crystal, system, functional, remark, result
NH on Si-terminated Mo3Si(110), -, r²SCAN+rVV10//rev-vdW-DF2, the same calculation in rev-vdW-DF2 missed its lab check, formation energy ΔE_f with respect to gaseous NH3 and H2 -0.28 eV
chlorine substituting for oxygen in amorphous InGaZnO4, "at an O site with original bond lengths of 1.83 and 1.85 Å (Ga–O) and 1.96 Å (Zn–O), E_F at the CBM, relative to ½Cl2 and ½O2", HISS, a learned potential made the glass; not checked against measurements; one site in one model, "E_form, charge state +1 2.42 eV"
"near-interface V_O, amorphous SiO2 on 1L MoS2", "within amorphous SiO2 at 1.8 Å from interface 1, bonded neighbors of site: 2 Si, E_F − E_V(monolayer MoS2) = 0, vs. molecular O2", HISS, one site in one model; includes a wider rearrangement of the stack; not converged with the cell's size; not checked against measurements, E_form(q = +2) 5.24 eV
SiH3SiH2* on Si-terminated CoSi2(111) precovered by CO* at 3.6 nm⁻², simulation cell of 1.12 nm² in the surface plane, optB88-vdW//rev-vdW-DF2, the same calculation in rev-vdW-DF2 missed its lab check on clean surfaces, formation energy ΔE_f with respect to gaseous SiH4 and H2 -0.62 eV
+2 charge state of the peroxide created when holes self-trap in amorphous 10:1:1 In-Ga-Zn oxide, "in a few-Å radius around an O site at the VB edge (original nearest neighbors Zn 1.87 Å, In 2.05 Å, In 2.32 Å), E_F at the CB edge, perfect film as reference", r²SCAN, "a learned potential made the glass; not checked against measurements, and a related check on crystals missed; one site in one model", "E_form, charge state +2 1.98 eV"
cyclo[CCCHCHCHCH] adsorbed on Mo(110), -, optB88-vdW//rev-vdW-DF2, the same calculation in rev-vdW-DF2 missed its lab check, formation energy ΔE_f with respect to gaseous CH4 and H2 5.02 eV
CHC(C)O on O-precovered Rh(211) (16.9 O/nm²), simulation cell of 1.07 nm² in the surface plane, optB88-vdW//rev-vdW-DF2, "the same calculation in rev-vdW-DF2 missed its lab check on clean surfaces; the surface itself rearranges; the layer rearranges into a higher form than its reference, and a lower one may exist; an adsorbed state may be short-lived; the layer has a lower arrangement that the search missed; may include a further rebuilding of the surface; the layer is metastable", "ΔE_f (vs. CH4(g), H2O(g), H2(g)) 5.46 eV; shift in adsorption energy vs. the clean surface (positive if weaker) 1.98 eV"
Ti(CH3NCH2)(N(CH3)2) adsorbed on Si/Ti-terminated C54-TiSi2(131) (axes a < b < c), -, RPBE//rev-vdW-DF2, the same calculation in rev-vdW-DF2 missed its lab check, "energy of formation from Ti(s), CH4(g), NH3(g) and H2(g) 2.46 eV"
Ta((CH3)3CNH)(NH) adsorbed on N-terminated ε-TaN(10-11), -, RPBE//rev-vdW-DF2, the same calculation in rev-vdW-DF2 missed its lab check, "energy of formation from Ta(s), CH4(g), NH3(g) and H2(g) 2.10 eV"
CH3N(C)CH2* on Ru(0001), -, rev-vdW-DF2, this method missed its lab check, "ΔE_f (vs. CH4(g), NH3(g), H2(g)) 2.46 eV"
an interstitial O2 molecule in amorphous Ga-Zn oxide (Ga:Zn = 1:2), "at a site beside a void where it rests at charge 0 as a triplet O2 molecule, with O bonded to no metal, and O bonded to no metal, Fermi level at the conduction band minimum, against O2 gas", HSE06 (relaxed in HSE06), "a learned potential made the glass; not checked against measurements, and a related check on crystals missed; without dispersion; one site in one model", "E_form, charge state 0 0.35 eV; E_form, charge state -1 -0.35 eV; E_form, charge state -2 -1.18 eV"
NiCp adsorbed on Al/Ni-terminated NiAl(110) precovered with 1.8 Ni(Cp) per nm², simulation cell of 1.64 nm² in the surface plane, rev-vdW-DF2, this method missed its lab check on clean surfaces, "formation energy relative to Ni(s), CH4(g) and H2(g) 5.05 eV"
substitutional F on the O site in amorphous In-Zn-O (In:Zn = 2:1), "O site with In nearest neighbors at 2.07, 2.15, 2.23 and 2.52 Å before doping, E_C − E_F = 0, energies referred to ½F2 and ½O2", DD-PBE0, "a learned potential made the glass; not checked against measurements; one site in one model; the ion has left its site, so it's more like an interstitial near a neutral vacancy", "E_form, charge state -1 0.31 eV"
O interstitial in amorphous In-Ga-Zn-O (In:Ga:Zn = 3:1:1), "at a site where it rests at charge 0 as a peroxide ion, with O bonded to Ga at 1.95 Å, Zn at 2.14 Å, In at 2.30 Å, and O bonded to Zn at 2.09 Å, In at 2.26 Å, In at 2.43 Å, Fermi level at the conduction band minimum, against ½O2", r²SCAN, "a learned potential made the glass; not checked against measurements, and a related check on crystals missed; one site in one model; includes a lasting rearrangement of the glass", "E_form, charge state -2 -0.44 eV"
interstitial O near the interface of amorphous HfO2 on amorphous In3GaZn2O8, "5.8 Å into the amorphous In3GaZn2O8 from interface 2, bonded to 1 O at charge +2, bonded to 1 Ga + 2 In + 1 Zn at charge -2, Fermi level at the VBM of amorphous In3GaZn2O8, against O2 molecules", r²SCAN, one site in one model; includes a wider rearrangement of the stack; the defect moves or rebonds away from this site; not converged with the cell's size; not checked against measurements, E_form(q = +2) 1.18 eV
adsorbed cyclo-C(C)CHCHCHCH on the (111) surface of iridium, -, r²SCAN+rVV10//rev-vdW-DF2, the same calculation in rev-vdW-DF2 missed its lab check, formation energy ΔE_f with respect to gaseous CH4 and H2 6.28 eV
Al(CH3)2 adsorbed on the Al-terminated (001) face of θ-CuAl2 after nitrogen preadsorption to 10.9 atoms per nm², simulation cell of 1.46 nm² in the surface plane, rev-vdW-DF2, this method missed its lab check on clean surfaces; the surface itself rearranges; may include a further rebuilding of the surface, "formation energy relative to Al(s), CH4(g) and H2(g) 0.27 eV; shift in adsorption energy vs. the clean surface (positive if weaker) -0.50 eV"
SiCl2CH2CHCH2 adsorbed on Ni/Si-terminated NiSi(010) (axes b < a < c), -, RPBE//rev-vdW-DF2, the same calculation in rev-vdW-DF2 missed its lab check, "formation energy referenced to gas-phase CH4, SiH4, HCl and H2 0.67 eV"
substitutional N on the O site in amorphous In-Zn-O (In:Zn = 1:2), "at an O site originally bonded to Zn at 1.93 Å, Zn at 2.07 Å, Zn at 2.07 Å, Zn at 2.15 Å, Zn at 2.16 Å, Fermi level at the conduction band minimum, against ½N2 and ½O2", r²SCAN, "a learned potential made the glass; not checked against measurements, and a related check on crystals missed; one site in one model", "E_form, charge state +1 4.90 eV; E_form, charge state -1 3.86 eV"
N occupying the oxygen site in amorphous 1:1:4 In-Ga-Zn oxide, "parent site O, CN = 3: Ga 1.82 Å, Zn 1.89 Å, Zn 1.92 Å, Fermi level: CBM, references: ½N2, ½O2", HSE06 (relaxed in HSE06), "a learned potential made the glass; not checked against measurements, and a related check on crystals missed; one site in one model", "E_form, charge state +1 6.14 eV; E_form, charge state 0 4.39 eV; E_form, charge state -1 4.49 eV"
"absorbed moisture (a single H2O, molecular or as two -OH groups) in amorphous indium-gallium-zinc oxide with a metal atom ratio of 2:1:2", "at a site beside a void where it rests at charge 0 as two hydroxyls, with O bonded to Ga at 2.10 Å, Zn at 2.19 Å, In at 2.28 Å, and O bonded to Ga at 1.92 Å, Zn at 2.20 Å, In at 2.22 Å, Fermi level at the conduction band minimum, against water vapour", r²SCAN, "a learned potential made the glass; not checked against measurements, and a related check on crystals missed; without dispersion; one site in one model", "E_form, charge state 0 -0.75 eV"
nitrogen substituting for oxygen in amorphous Ga2O3, "relative to half a molecule each of N2 and O2, electron chemical potential at the CBM, O site originally bonded to Ga at 1.83, 1.90 and 1.93 Å", HSE06, "a learned potential made the glass; not checked against measurements, and a related check on crystals missed; one site in one model", "E_form, charge state +1 6.28 eV; E_form, charge state -1 3.20 eV"
HfCp adsorbed on Si-terminated HfSi(210) (axes b < c < a), -, rev-vdW-DF2, this method missed its lab check, "formation energy relative to Hf(s), CH4(g) and H2(g) 4.38 eV"
"PO adsorbed at the Ni-terminated (100) face of δ-Ni2Si, with axes b < a < c", -, optB88-vdW//rev-vdW-DF2, the same calculation in rev-vdW-DF2 missed its lab check, "ΔE_f (vs. H2O(g), PH3(g), H2(g)) -1.01 eV"